First-principles data

Within r2SCAN+rVV10 shifted to the HSE06 gap, Tl₂Ag₂UTe₄ (space group No. 12) is found to have a refractive index at long wavelengths of 3.20, an electronic permittivity of 10.2, a refractive index at 589 nm of 3.77, a birefringence at long wavelengths of 0.156, a birefringence at 589 nm of 0.175 and an onset of direct absorption at 1 per μm of 1.41 eV.
Within r2SCAN shifted to the HSE06 gap, AmSb3O9 (space group Cmcm) is found to have a refractive index at long wavelengths of 1.90, an electronic permittivity of 3.59, a refractive index at 589 nm of 1.93, a birefringence at long wavelengths of 0.089, a birefringence at 589 nm of 0.101 and a Abbe number of 30.
Ca₂PtSnO₆ (space group No. 14) was studied in r2SCAN shifted to the HSE06 gap, where its refractive index at long wavelengths equals 2.23, its electronic permittivity equals 4.96, its refractive index at 589 nm equals 2.33, its birefringence at long wavelengths equals 0.019, its birefringence at 589 nm equals 0.020 and its Abbe number equals 14.
Li₃Al₂RhO₆ (space group No. 12) was studied in r2SCAN shifted to the HSE06 gap, where its refractive index at long wavelengths equals 1.91, its electronic permittivity equals 3.64, its refractive index at 589 nm equals 1.94, its birefringence at long wavelengths equals 0.116, its birefringence at 589 nm equals 0.127 and its Abbe number equals 40.
Within r2SCAN+rVV10 shifted to the HSE06 gap, C₁₆H₁₅BrN₂O (space group No. 2) is found to have a refractive index at long wavelengths of 1.78, an electronic permittivity of 3.17, a refractive index at 589 nm of 1.83, a birefringence at long wavelengths of 0.290, a birefringence at 589 nm of 0.334 and a Abbe number of 19.
Te₃Br (space group No. 2) was studied in r2SCAN+rVV10 shifted to the HSE06 gap, where its refractive index at long wavelengths equals 3.62, its electronic permittivity equals 13.1, its refractive index at 589 nm equals 4.93, its birefringence at long wavelengths equals 0.767, its birefringence at 589 nm equals 1.667 and its onset of direct absorption at 1 per μm equals 1.47 eV.
SrIrF₆ (space group No. 148) was studied in r2SCAN shifted to the HSE06 gap, where its refractive index at long wavelengths equals 1.57, its electronic permittivity equals 2.47, its refractive index at 589 nm equals 1.68, its birefringence at long wavelengths equals 0.026, its birefringence at 589 nm equals 0.127 and its onset of direct absorption at 1 per μm equals 2.20 eV.
In₂Te₃ (space group No. 8) was studied in r2SCAN+rVV10 shifted to the HSE06 gap, where its refractive index at long wavelengths equals 3.46, its electronic permittivity equals 12.0, its refractive index at 589 nm equals 3.96, its birefringence at long wavelengths equals 0.740, its birefringence at 589 nm equals 0.808 and its onset of direct absorption at 1 per μm equals 1.32 eV.